DFT results

- NbOBr2, sheet: mTASK ionization potential 5.89 eV
- (100)-oriented CaMgSi2P4 surface (space group I-4, no. 82), 12.6 Å film: DFT-HSE06 ionization potential 5.77 eV
- Na2MgSnSe4 (space group I-4), (100) surface, 13.8 Å film: DFT (LDA) ionization potential 5.86 eV
- (11-20)-oriented MgZn2N2 surface (space group P-3m1, no. 164), 6.6 Å film: WC ionization potential 4.18 eV
- (11-20)-oriented RbNbCl6 surface (space group R-3m, no. 166), 19.2 Å film: DFT (LDA) ionization potential 7.50 eV
- Cs2IrClBr5 (space group I4mm), (100) surface, 3.7 Å film: r2SCAN+D3(BJ)-ATM ionization potential 5.94 eV
- (110)-oriented ordered Ba0.2Ca0.8Te surface (space group C2/m, no. 12), 8.6 Å film: TM ionization potential 4.73 eV
- GaAlSe3, sheet: DFT-r2SCAN ionization potential 6.45 eV
- (010)-oriented Pb4AsI5 surface (space group C2/m, no. 12), 8.9 Å film: DFT-HSE06 ionization potential 5.57 eV
- (11-20)-oriented BaCuBi surface (space group P-6m2, no. 187), 6.9 Å film: DFT-r2SCAN ionization potential 3.26 eV
- GdNbO4 (space group I41/a), (001) surface, 8.3 Å film: HSEsol ionization potential 8.25 eV
- Rb2AgCoCl6 (space group P-3m1), (10-10) surface, 11.8 Å film: DFT-HSE06 ionization potential 6.05 eV
- SrGeV2O8 (space group C2/m), (100) surface, 12.6 Å film: DFT-HSE06 ionization potential 7.33 eV
- cadmium monoxide (CdO) (space group P6_3/m, no. 176), (0001) facet, 7.4 Å film: r2SCAN+D3(BJ) ionization potential 5.89 eV
- thallous fluoride (TlF), (010)-oriented slab, about 9 Å thick, with In for the outermost Tl: DFT-PBEsol ionization potential 5.54 eV
- (11-20)-oriented ordered Sc0.5In0.5N surface (space group P3m1, no. 156), 7.1 Å film: DFT-PBEsol ionization potential 4.51 eV